DFT results

Compound & Symmetry & Theory & 450 nm reflectance [%] & 550 nm reflectance [%] & 633 nm reflectance [%] & 650 nm reflectance [%] \\
\hline
Sc$_{4}$Ni$_{2}$CuZn & R-3m, No. 166 & r2SCAN meta-GGA & 40 & 36 & 33 & 34 \\
Ca3Au3Al & C2/m & r2SCAN meta-GGA & 55 & 60 & 68 & 69 \\